Calculated properties

Task: estimate the optPBE-vdW result for a neutral H_i center in Ca2Pt4NiGe3 (P-4m2) (30-atom host supercell).
Answer: density of states within about 0.4 eV of the Fermi level 0.578 states/eV per atom

Task: estimate the PET-OMat-S (machine-learned potential) result for Ni6Zn2C (Fm-3m).
Answer: longitudinal speed of sound in a polycrystal 5.773 km/s, transverse speed of sound in a polycrystal 3.015 km/s and elastic Debye temperature 454.3 K